Calculated properties

GGA-PBEsol run on Sc3AlN4 (R-3m) finished: volume per atom = 10.4 Å³ per atom
GGA-PBEsol run on ZrRuCo5Ge6 (Cmm2), -3% biaxial strain in the (010) plane finished: longest Zr–neighbour distance in the first coordination sphere = 3.214 Å, strain along the (010) plane normal = 2.356 %
PET-MAD-S 1.6 (machine-learned potential) run on monoclinic Al2Ga3InN6 (Cm, No. 8), ε_biax = +1% in the (001) plane finished: volume per atom = 11.8 Å³ per atom
GGA-PBEsol run on tetragonal O6TeW (P4mm, No. 99) finished: formation enthalpy = -1.51 eV/atom
DFT-LDA run on hexagonal CdPbTe2 (P-6m2, No. 187), external pressure of 4.5 GPa finished: volume per atom = 31.4 Å³ per atom
DFT-LDA run on FePTe3, 2D slab (remark: doubtful) finished: work function = 4.92 eV
GGA-PBEsol run on orthorhombic ordered Ga0.5Al0.5P0.5Sb0.5 (Pmm2, No. 25), ε_biax = +1% in the (010) plane finished: longest Sb–neighbour distance in the first coordination sphere = 2.628 Å, strain along the (010) plane normal = -0.561 %
r2SCAN+D3(BJ) run on monoclinic ordered Cs0.5K0.5GeBr3 (Pm, No. 6), -1% strain applied along the [100] axis (remark: doubtful) finished: direction-averaged hole mass m_h (harmonic mean) = 2.463 m_0
GGA-PBE run on Fe5Co2Ni3 (P2/m), +1% uniaxial strain along [010] finished: average DOS within approximately ±0.2 eV of the Fermi level = 0.942 states/eV per atom, spin polarization ratio near the Fermi energy = -44.89 %, largest single-site spin moment (m_max) = 2.579 Bohr magnetons
GFN1-xTB (tight binding) run on trigonal MoS2Se2Ti (P3m1, No. 156), +1% strain applied along the [11-20] axis (remark: doubtful: it relaxed to a cell whose proportions differ from the given one's by over 8%) finished: calculated band-gap energy = 0.00 eV
GGA-PBE run on trigonal NiPtRu2 (P3m1, No. 156) finished: c-axis resistivity scaling figure of merit (ρ_0λ) = 7.235 10⁻¹⁶ Ω m²
GGA-PBEsol run on orthorhombic HfSe8Sn3 (Cmmm, No. 65), external pressure of 1 GPa finished: volume per atom = 24.7 Å³ per atom
PET-OMat-S (machine-learned potential) run on monoclinic B4CoFe3 (Pm, No. 6) finished: K_0 = 264 GPa
DFT-LDA run on rhombohedral BiFeO6Sc2 (R3, No. 146), ε_biax = +3% in the (11-20) plane finished: magnetization M = 0.50 μ_B/atom
GGA-PBEsol run on trigonal FeINiSb (P3m1, No. 156) finished: volume per atom = 17.8 Å³ per atom
GGA-PBE run on orthorhombic LaNbO6Pb2 (Amm2, No. 38), ε_biax = +0.75% in the (001) plane finished: longest O–neighbour distance in the first coordination sphere = 2.760 Å, strain along the (001) plane normal = -1.039 %